Simulation summary

Within r²SCAN+rVV10, tetragonal BaPbRhGe2 (space group I4mm) is found to have an enthalpy of formation of -0.5 eV/atom. tetragonal Co4AuSn5 (space group P4/mmm) was studied in PBEsol+DMFT, where its maximum long-time d-shell magnetic moment in the paramagnetic phase equals 0.390 μ_B, its max. instantaneous d moment equals 1.403 μ_B and its quasi-particle mass in units of the bare band mass equals 1.619. Within DFT-PBEsol, rhombohedral Rb4PtAs2 (space group R-3m) (at p = 1.5 GPa) is found to have a mean atomic volume of 36 A^3/atom. rhombohedral Ga2Al5P7 (space group R3m) was studied in DFT-r2SCAN, where its electron effective mass m* equals 0.35 mₑ. Within MS-PBEl, MnFePtPd (space group Imm2) is found to have a density of electronic states g(E) within roughly 0.4 eV on either side of the Fermi level of 0.706 states/eV per atom and a max. atomic spin moment m_s of 3.841 μ_B. Within DFT-HSE06, tetragonal sodium hexafluoroaluminate (Na3AlF6) (space group I4/mmm) (at p = 5 GPa) is found to have a relative change in volume ΔV/V_0 of -9.668 %. Within optB86b-vdW, Sr2Pt3AuGa4 (space group P-4m2) (-1% biaxial strain in the (001) plane) is found to have a density of electronic states g(E) within roughly 0.2 eV on either side of the Fermi level of 0.500 states/eV per atom. Within MACE-MPA-0 (machine-learned potential), tetragonal ScMn2Zn4 (space group I4/mmm) (remark: not the ground state; without LO-TO splitting) is found to have a maximum zone-center phonon frequency (no LO-TO splitting) of 206 cm^-1.